First-principles data

When SnCo8 in I4/mmm is calculated with PBEsol+DMFT, the highest long-lived on-site d-electron moment in the paramagnetic (PM) phase is 0.839 μ_B, the maximum instantaneous local moment of a d shell is 1.608 μ_B and the quasiparticle mass enhancement 1/Z is 2.390. When H_O in powellite (calcium molybdate) (1 in every 16 substituted) is calculated with PBEsol+DMFT, the highest long-lived on-site d-electron moment in the paramagnetic (PM) phase is 0.886 μ_B and the maximum instantaneous local moment of a d shell is 1.696 μ_B. When CuNb2O6 in P-1 is calculated with PBEsol+DMFT (remark: not the ground state), the highest long-lived on-site d-electron moment in the paramagnetic (PM) phase is 0.860 μ_B and the maximum instantaneous local moment of a d shell is 0.948 μ_B. We ran PBEsol+DMFT on a (110) slab of CoRh4 in I4/m (12.5 Å thick film) and found that its highest long-lived on-site d-electron moment in the paramagnetic (PM) phase is 1.250 μ_B, its maximum instantaneous local moment of a d shell is 1.830 μ_B and its quasiparticle mass enhancement 1/Z is 1.863. When Ru3Co2Ir4 in Immm is calculated with PBEsol+DMFT, the highest long-lived on-site d-electron moment in the paramagnetic (PM) phase is 0.293 μ_B, the maximum instantaneous local moment of a d shell is 1.567 μ_B and the quasiparticle mass enhancement 1/Z is 1.277. When Zn substituting for Mn in τ-MnAl in P4/mmm (1 in 16) is calculated with PBEsol+DMFT, the highest long-lived on-site d-electron moment in the paramagnetic (PM) phase is 2.680 μ_B and the maximum instantaneous local moment of a d shell is 3.042 μ_B. When ZnFe2Ba3O9 in P-3m1 is calculated with PBEsol+DMFT, the highest long-lived on-site d-electron moment in the paramagnetic (PM) phase is 2.998 μ_B and the maximum instantaneous local moment of a d shell is 3.255 μ_B. We ran PBEsol+DMFT on RhZrMg in Pnma and found that its highest long-lived on-site d-electron moment in the paramagnetic (PM) phase is 0.000 μ_B, its maximum instantaneous local moment of a d shell is 1.169 μ_B and its quasiparticle mass enhancement 1/Z is 1.026. When a (111) film of Cr2Pt6B (about 14 Å thick (on the ordered crystal's own axes), with V for the outermost Cr) is calculated with PBEsol+DMFT, the highest long-lived on-site d-electron moment in the paramagnetic (PM) phase is 4.169 μ_B and the maximum instantaneous local moment of a d shell is 4.282 μ_B. When Fe2Ni9As in P4/mmm is calculated with PBEsol+DMFT, the highest long-lived on-site d-electron moment in the paramagnetic (PM) phase is 2.547 μ_B and the maximum instantaneous local moment of a d shell is 2.763 μ_B. When Ni6PtCo in P-6m2 is calculated with PBEsol+DMFT, the highest long-lived on-site d-electron moment in the paramagnetic (PM) phase is 1.557 μ_B and the maximum instantaneous local moment of a d shell is 1.867 μ_B. We ran PBEsol+DMFT on FeZr6As2 in P31m and found that its highest long-lived on-site d-electron moment in the paramagnetic (PM) phase is 0.347 μ_B and its maximum instantaneous local moment of a d shell is 1.793 μ_B. We ran PBEsol+DMFT on Co2NiGe2 in P-6m2 (remark: not the ground state) and found that its highest long-lived on-site d-electron moment in the paramagnetic (PM) phase is 0.472 μ_B and its maximum instantaneous local moment of a d shell is 1.482 μ_B. When As_S in NiRb2S2 in Immm (with 6.25% arsenic) is calculated with PBEsol+DMFT, the highest long-lived on-site d-electron moment in the paramagnetic (PM) phase is 0.230 μ_B and the maximum instantaneous local moment of a d shell is 0.955 μ_B. When Sc substituting for Ni in LaNiO3 in R-3c (25% Sc) is calculated with PBEsol+DMFT, the highest long-lived on-site d-electron moment in the paramagnetic (PM) phase is 0.858 μ_B and the maximum instantaneous local moment of a d shell is 1.464 μ_B. When In3MoZr4 in P4/mmm is calculated with PBEsol+DMFT, the highest long-lived on-site d-electron moment in the paramagnetic (PM) phase is 0.105 μ_B and the maximum instantaneous local moment of a d shell is 1.690 μ_B. When Ni2Ge in P63/mmc is calculated with PBEsol+DMFT, the highest long-lived on-site d-electron moment in the paramagnetic (PM) phase is 0.088 μ_B and the maximum instantaneous local moment of a d shell is 0.995 μ_B. When Sn substituting for Ga in MnCoGa2 in I4/mmm (1 in 16) is calculated with PBEsol+DMFT, the highest long-lived on-site d-electron moment in the paramagnetic (PM) phase is 2.608 μ_B and the maximum instantaneous local moment of a d shell is 2.958 μ_B. We ran PBEsol+DMFT on Zn8Ti3Zr in P3m1 and found that its highest long-lived on-site d-electron moment in the paramagnetic (PM) phase is 1.015 μ_B and its maximum instantaneous local moment of a d shell is 1.934 μ_B. When SnZnRhIr in F-43m is calculated with PBEsol+DMFT, the highest long-lived on-site d-electron moment in the paramagnetic (PM) phase is 0.090 μ_B, the maximum instantaneous local moment of a d shell is 1.095 μ_B and the quasiparticle mass enhancement 1/Z is 1.070. We ran PBEsol+DMFT on the (010) surface of W2CoNi in C2/m (4.2 Å film) and found that its highest long-lived on-site d-electron moment in the paramagnetic (PM) phase is 0.624 μ_B, its maximum instantaneous local moment of a d shell is 1.546 μ_B and its quasiparticle mass enhancement 1/Z is 1.626. We ran PBEsol+DMFT on Ni_Bi in rhombohedral TaBiBa2O6 (1 in every 4 substituted) and found that its highest long-lived on-site d-electron moment in the paramagnetic (PM) phase is 1.896 μ_B and its maximum instantaneous local moment of a d shell is 1.924 μ_B. When Mn substituting for Sc in LaSc2In3 in P4/mmm (1 in 8) is calculated with PBEsol+DMFT, the highest long-lived on-site d-electron moment in the paramagnetic (PM) phase is 3.640 μ_B and the maximum instantaneous local moment of a d shell is 3.754 μ_B. We ran PBEsol+DMFT on a (100) slab of Ni8PtCo2 in C2/m (6.1 Å thick film) and found that its highest long-lived on-site d-electron moment in the paramagnetic (PM) phase is 1.794 μ_B and its maximum instantaneous local moment of a d shell is 1.938 μ_B. When a neutral Se vacancy (site 1 of 3) in NbW2S3Se3 in P3m1 (36-atom cell) is calculated with PBEsol+DMFT, the highest long-lived on-site d-electron moment in the paramagnetic (PM) phase is 0.122 μ_B and the maximum instantaneous local moment of a d shell is 1.692 μ_B. We ran PBEsol+DMFT on a (100) slab of Co2SrGeP in I4mm (5.7 Å thick film) and found that its highest long-lived on-site d-electron moment in the paramagnetic (PM) phase is 0.465 μ_B, its maximum instantaneous local moment of a d shell is 1.428 μ_B and its quasiparticle mass enhancement 1/Z is 1.526. We ran PBEsol+DMFT on Fe2AlSi in Pm-3m and found that its highest long-lived on-site d-electron moment in the paramagnetic (PM) phase is 0.197 μ_B and its maximum instantaneous local moment of a d shell is 1.589 μ_B. When Ru substituting for Pb in tetragonal PbTiO3 in P4mm (1 in 8) is calculated with PBEsol+DMFT, the highest long-lived on-site d-electron moment in the paramagnetic (PM) phase is 1.887 μ_B and the maximum instantaneous local moment of a d shell is 2.135 μ_B. We ran PBEsol+DMFT on FeZr3 in Cmcm and found that its highest long-lived on-site d-electron moment in the paramagnetic (PM) phase is 0.229 μ_B, its maximum instantaneous local moment of a d shell is 1.762 μ_B and its quasiparticle mass enhancement 1/Z is 1.107. When neutral Va_Sb in MnLiSb in P4/nmm (supercell of 24 atoms) is calculated with PBEsol+DMFT, the highest long-lived on-site d-electron moment in the paramagnetic (PM) phase is 4.755 μ_B and the maximum instantaneous local moment of a d shell is 4.782 μ_B. We ran PBEsol+DMFT on Pd_Cu in delafossite copper gallium oxide (with 25% palladium) and found that its highest long-lived on-site d-electron moment in the paramagnetic (PM) phase is 0.480 μ_B and its maximum instantaneous local moment of a d shell is 0.840 μ_B. We ran PBEsol+DMFT on neutral Va_W in AlCr4W in F-43m (supercell of 24 atoms) and found that its highest long-lived on-site d-electron moment in the paramagnetic (PM) phase is 0.223 μ_B and its maximum instantaneous local moment of a d shell is 1.957 μ_B.